We ran DFT-r2SCAN on ordered LiMg0.5Zn0.5Sb (space group P-4m2, tetragonal) (remark: doubtful) and found that its effective mass of electrons is 0.21 m0. When K2O (space group P4_2/mnm, tetragonal) is calculated with LDA (VWN), the effective mass of electrons is 0.35 m0. We ran rVV10 on RbKLiP (space group P6_3mc, hexagonal) (remark: doubtful: it relaxed to a cell whose proportions differ from the given one's by over 8%) and found that its effective mass of electrons is 0.12 m0. When CuIn3P2Se2 (space group P-4m2) is calculated with LAK, the effective mass of electrons is 0.08 m0. When Rb4CdP2 (space group R-3m, rhombohedral) is calculated with optB88-vdW, the effective mass of electrons is 0.25 m0. When TaPtAl (space group F-43m, cubic) is calculated with DFT-r2SCAN, the effective mass of electrons is 0.18 m0. When Mg2HgZn3S6 (space group P3m1) is calculated with DFT-r2SCAN, the effective mass of electrons is 0.22 m0. When ordered Mg0.2Cd0.4Zn0.4Se (space group I-4m2, tetragonal) is calculated with DFT (LDA), the effective mass of electrons is 0.08 m0. When ordered Ga0.2Al0.8P (space group R3m, rhombohedral) is calculated with DFT-r2SCAN, the effective mass of electrons is 0.33 m0. We ran DFT-PBEsol on LiLaS2 (space group P-3m1, trigonal) and found that its effective mass of electrons is 0.72 m0. When CdSnCl6 (space group R-3) is calculated with TM, the effective mass of electrons is 0.47 m0. When NaNCO (space group R3m) (at 5 GPa) is calculated with DFT-r2SCAN, the effective mass of electrons is 0.60 m0. We ran GAM on ordered AlSe0.5S0.5 (space group R3m, rhombohedral) and found that its effective mass of electrons is 0.52 m0. When In4Al3P6Sb (space group Cm, monoclinic) is calculated with optB88-vdW, the effective mass of electrons is 0.11 m0. When CaLa2Se4 (space group Fd-3m, cubic) is calculated with DFT-r2SCAN, the effective mass of electrons is 0.62 m0. When ordered Sc0.625Al0.375N (space group P4mm, tetragonal) is calculated with r2SCAN+D3(BJ)-ATM (remark: doubtful), the effective mass of electrons is 0.27 m0. When CdMg2S2O (space group Cm, monoclinic) is calculated with EV93, the effective mass of electrons is 0.30 m0. We ran DFT-PBEsol on RbCaAt3 (space group P63/mmc) and found that its effective mass of electrons is 0.24 m0. When AgAuIn2Te4 (space group Fmm2, orthorhombic) is calculated with DFT (LDA), the effective mass of electrons is 0.19 m0. When BAl2P2As (space group P3m1, trigonal) is calculated with WC (remark: doubtful), the effective mass of electrons is 0.20 m0. When Mg5HgO6 (space group P2/m) is calculated with mBJ, the effective mass of electrons is 0.46 m0. We ran DFT-PBEsol on Cs2PbI4 (space group C2/m, monoclinic) and found that its effective mass of electrons is 0.49 m0. We ran DFT-r2SCAN on AgIn2AsS2 (space group I-4m2, tetragonal) (remark: doubtful: the gap is so narrow that the bands may be inverted) and found that its effective mass of electrons is 0.05 m0. We ran BEEF-vdW on SrGeCl6 (space group Fm-3m) and found that its effective mass of electrons is 0.52 m0. When ordered Sn0.5Ge0.5S0.75Te0.25 (space group Pm, monoclinic) is calculated with r2SCAN+rVV10 (remark: doubtful: two programs disagree under rVV10), the effective mass of electrons is 0.44 m0. When Cd2PCl2 (space group C2/m, monoclinic) is calculated with MS0, the effective mass of electrons is 0.39 m0. When NaSrP (space group R-3m, rhombohedral) is calculated with DFT-r2SCAN, the effective mass of electrons is 0.22 m0. We ran DFT-r2SCAN on RbK2YI6 (space group R-3, rhombohedral) (remark: doubtful) and found that its effective mass of electrons is 2.89 m0. We ran r2SCAN+rVV10 on Ca4NSbTe (space group Cmcm, orthorhombic) and found that its effective mass of electrons is 0.30 m0. When RhAl3S6 (space group R-3, rhombohedral) is calculated with r2SCAN+SOC, the effective mass of electrons is 0.71 m0. We ran DFT-HSE06 on KLi2Sb (space group R-3m, rhombohedral) and found that its effective mass of electrons is 0.23 m0. We ran vdW-DF3-opt2 on CsYMgSe3 (space group Cmcm, orthorhombic) and found that its effective mass of electrons is 0.56 m0.